Task: estimate the r²SCAN result for the zinc indium chromium oxide Zn2InCrO5 (space group P63/mmc).
Answer: largest local magnetic moment (spin contribution) 2.920 μ_B